Computed values

a regular Hf-O bond near the interface of HfO2 on Ge(001), 1.8 Å into the amorphous HfO2 from interface 1, the upper (001) face of Ge against HfO2, total charge 0, reaction: among the atoms of Hf-O + HF, a step that breaks O-Hf, O-Hf, O-Hf, O-Hf, Hf-O and O-H and forms O-Hf and O-H | HISS (remark: one path at one site in one model; a more direct path may be much lower; not checked against measurements) | forward barrier: 1.84 eV | reverse barrier: 2.54 eV
N2H4(ads) → NH2NH(ads) + H(ads) on chd-precovered (1.2 nm⁻²) Ru(10-15), 1.69 nm² cell, chd: 1,3-cyclohexadiene | r2SCAN+rVV10//rev-vdW-DF2 (remark: not checked against measurements) | reaction energy (each species adsorbed separately): -0.91 eV
indium gallium oxide (amorphous, 1 In per 1 Ga), Ga atom (bonded to 4 O; 3.76 Å from the defect) at interstitial H (charge +1; as a hydroxyl; nearest metals Ga at 2.4 Å, Ga at 2.4 Å, In at 2.8 Å, In at 2.9 Å and Ga at 3.0 Å) | r2SCAN (remark: such values missed their lab check; a learned potential made the glass; includes a lasting rearrangement of the glass) | quadrupole coupling C_Q of ⁷¹Ga: 17.8 MHz | field-gradient asymmetry η: 0.39
amorphous Ga-Zn oxide (Ga:Zn = 1:2), O atom (bonded to 2 Ga and 1 Zn; 2.95 Å from the defect) at an O vacancy with one H 4.0 Å away (charge -1; as H on metal; the missing O was bonded to 1 Ga and 2 Zn; the metals nearest to the vacant site are Zn at 1.4 Å, Zn at 1.7 Å, Ga at 2.1 Å, Ga at 3.1 Å and Zn at 3.2 Å) | LAK on r2SCAN geometries (remark: such values missed their lab check; a learned potential made the glass; metals trap two of the electrons, and in HSE06 such forms are almost never as stable as charge +1; the sign means little, as η is near 1) | quadrupole coupling C_Q of ¹⁷O: -4.08 MHz
reaction NiCp(NO)* → Ni(Cp)* + NO* on Ni/Si-terminated NiSi(111) precovered with 5.2 Cl per nm², supercell area of 1.16 nm² | r2SCAN+rVV10//rev-vdW-DF2 (remark: the same calculation in rev-vdW-DF2 missed its lab check on clean surfaces' barriers; the layer rearranges into a higher form than its reference, and a lower one may exist; the search may have missed a lower arrangement of the layer) | activation barrier from the adsorbed reactant: 0.53 eV | energy of the transition state relative to the gas-phase reactant: -1.70 eV | energy of the transition state less that on the clean surface, both relative to the gas: 1.20 eV
AlHF adspecies on the Al termination of Ni2Al3(10-11) | optB88-vdW//rev-vdW-DF2 (remark: the same calculation in rev-vdW-DF2 missed its lab check) | formation energy (against Al(s) and HF(g)): -2.40 eV
reaction Ir(C2H4)2(acac)* → Ir(C2H4)(acac)* + C2H4* on Ir(211) precovered with 7.7 CO per nm², 1.82 nm² cell, acac: acetylacetonate | harmonic transition-state theory on rev-vdW-DF2 (remark: this method missed its lab check on clean surfaces' barriers; DFT didn't follow the whole path; may be too fast, as any rise to the separated fragments isn't counted) | log10 of the forward rate constant in s⁻¹ (200 °C): 0.4 | log10 of the forward rate constant in s⁻¹ (300 °C): 2.7 | log10 of the forward rate constant in s⁻¹ (400 °C): 4.2 | log10 of the reaction probability per collision from the gas (300 °C, if the layer doesn't block it): -10.0
bulk diffusion of B in Cu | r2SCAN (remark: this method missed its lab check) | activation energy including any defect formation: 0.96 eV
wurtzite GaN [P63mc], Ru on Ga's site, charge 0, spin 1/2, about Cs symmetry, nucleus: Ga with 4 N at 1.91 to 1.95 Å, 3.25 Å from the atom with the most spin, mean of 2 alike | DD-PBE0 on HSE06 geometries | quadrupole coupling eQVzz/h of ⁶⁹Ga: -4.96 MHz | net spin on the atom (in its Voronoi cell): 0.014 electrons
Si(111), with one OH on each top Si atom, ordered monolayer of the aminosilane C8H21NSi (O-H* + R-SiMe2(NMe2) → O-SiMe2R* + HNMe2, R = butyl), molecules packed at 3.13 per nm², 2 to a cell | rev-vdW-DF2 (remark: this kind of calculation missed its lab check; such changes were mostly too negative) | change in work function on coating (the step in the vacuum level, with no band bending): -0.39 eV
overall reaction 5 Ti(CH3)Cl3(g) + 27 SiHCl3(g) → Ti5Si3(s) + 24 SiCl4(g) + 11 H2(g) + 5 CH4(g) | ωB97M(2) with measured sublimation enthalpies and rev-vdW-DF2's formation energy of the solid (remark: the same calculation in ωB97M-V missed its lab check) | reaction enthalpy at 298 K: -5.59 eV
gaseous NiMe2(cod)⁻, doublet, anion of: (1,5-cyclooctadiene)dimethylnickel | ωB97X-D3(BJ) | shortest Ni-C distance (center to ligand): 1.996 Å | longest Ni-C distance (center to ligand): 2.441 Å | C-Ni-C angle: 103 degrees | smallest C-Ni-cod angle: 122 degrees | largest C-Ni-cod angle: 123 degrees
Si interstitial near the SiO2/Si3N4 interface, interface 2, 6.6 Å deep in a-Si3N4, charge +4 bonded to 4 N, charge -2 bonded to 1 H + 2 N + 1 Si | HISS (remark: one site in one model; its rebonding leaves an atom further out short of a bond; the defect moves or rebonds away from this site; not converged with the cell's size; the same calculation in HSE06 missed its lab check) | effective correlation energy U (charge +2): 1.78 eV | effective correlation energy U (charge +1): -0.30 eV
a-InGaZnO4 (6.9 OH/nm²), band of the umbrella of CH3 bonded to Al (one mode per cell) at the reacting site after the step O-H* + O-AlMe2* → (O)2AlMe* + CH4 (earlier: AlMe3 monomer binds at O-H and loses Me as CH4), 1.2 nm² surface cell | rev-vdW-DF2 (remark: such values missed their lab check in r2SCAN+rVV10; one small patch, and a learned potential made the glass; the product may have lower forms) | harmonic wavenumber: 1176 cm-1
thermal (plasma-free) ALD of W on W(110), WCl6 + (CH3)2NNH2 chemistry, doses: 10 Pa for 2 s then 100 Pa for 10 s, with 5 s purges | a mean-field microkinetic model on r2SCAN+rVV10//rev-vdW-DF2 (worse than guessing on published processes) (remark: this model missed its lab check; saturation is unsure, as dense layers rebuild the surface; no growth of W, with solid WCl4 favoured; that may be false, as this functional puts deposition too far uphill) | net W growth per cycle (100 °C): 0.00 atoms/nm²
anatase TiO2(001) fluorinated with 4.7 terminal F nm⁻², etch step HCl(g) → Cl (on 1 Ti) + H (on 1 O), with the surface's Ti-F formed (HCl splitting its H-Cl bond, starting over Ti and O), 1.28 nm² supercell | r2SCAN+rVV10 | Bader charge of the reacting Ti atom at the transition state: 2.34 e | Bader charge of the reacting O atom at the transition state: -1.11 e | Bader charge of the reacting Cl atom at the transition state: -0.43 e | Bader charge of the reacting H atom at the transition state: 0.45 e